Br<sub>2</sub>Po<sub>2</sub>Th [C2/m] by N12 (remark: doubtful) -> density of states within about 0.4 eV of the Fermi level 0.191 states/eV per atom
MoReS<sub>6</sub>Ti, atomically thin sheet by r2SCAN+SOC -> density of states within about 0.4 eV of the Fermi level 0.174 states/eV per atom
Zn2Si [Fm-3m] by rSCAN -> density of states within about 0.4 eV of the Fermi level 0.224 states/eV per atom
cubic titanium trialuminide by DFT (LDA) -> density of states within about 0.4 eV of the Fermi level 0.562 states/eV per atom